Calculated properties

bare Ru(0001) surface, bis(cyclopentadienyl)ruthenium adsorbed, 1.01 nm² cell by RPBE//r2SCAN+rVV10 (remark: not checked against measurements; crowded by its periodic images; the adsorbed molecule has a nearly broken bond) => adsorption energy for molecular (undissociated) adsorption, negative if favorable 0.15 eV
amorphous SiO2 with a methylated surface, used as a model of SiOCH, having 2.8 Si-CH3 and 1.4 OH per square nanometer, dicarbonyl(methylcyclopentadienyl)(nitrosyl)molybdenum adsorbed, 1.45 nm² cell by rev-vdW-DF2//r2SCAN+rVV10 (remark: not checked against measurements; one patch of a glass that a learned potential made; the slab may have a lower form) => adsorption energy for molecular (undissociated) adsorption, negative if favorable -0.73 eV